Simulation summary

hydroxylated wurtzite ZnO(0001), with 5.6 bridging OH per nm², surface Zn atom (bonded to 4 O; 1.2 Å below the adsorbate-free surface's top heavy atom; one of 3 alike) beside the adsorbed product of the step O-H* + InMe3 → O-InMe2* + CH4, coverage 0.92 per nm²
functional: r2SCAN ΔSCF on r2SCAN+rVV10 geometries
remark: its lab check passed, but had no case like this; the slab has an unscreened polarization field; the slab's own field lowers the top's lines by roughly 0.2 eV against the substrate's; the product may have lower forms
core-level Zn 2p3/2 binding-energy shift (relative to the substrate's own line): 0.59 eV
initial-state part of the Zn 2p3/2 shift (relative to the substrate's own line): 0.37 eV

bare amorphous InGaZnO4, surface Zn atom (bonded to 3 O, and to Cl of the adsorbate; 1.5 Å below the adsorbate-free surface's top heavy atom) beside reacted Cl2 (split into Cl (on Zn) and Cl (on O and Zn)), coverage 0.86 per nm²
functional: r2SCAN ΔSCF on r2SCAN+rVV10 geometries
remark: its lab check passed, but had no case like this; one small patch, and a learned potential made the glass; other products may be lower
core-level Zn 2p3/2 binding-energy shift (relative to the substrate's own line): 0.33 eV
initial-state part of the Zn 2p3/2 shift (relative to the substrate's own line): 0.22 eV
final-state (screening) part of the Zn 2p3/2 shift (relative to the substrate's own line): 0.11 eV